Simulation summary

[DFT (LDA)] ordered CuAlTe0.25Se0.75S (P1, no. 1) (remark: doubtful: it includes the strain energy of another functional's geometry): ΔE_mix vs. P-4 CuAlSeS and P-4 CuAlTeS = 3.704 meV per atom
[DFT (r2SCAN)] ordered CuAlTe0.75Se0.25S (P1, no. 1): ΔE_mix vs. P-4 CuAlSeS and P-4 CuAlTeS = 4.774 meV per atom